Computed values

PW91 predicts that ZrHfCN (space group P2/m, No. 10) (P2/m configuration, 67% heteroatomic pairs) (remark: doubtful: it includes the strain energy of another functional's geometry) has an energy per atom referenced to the P2/m-ordered phase with 25% unlike pairs of 3.972 meV per atom.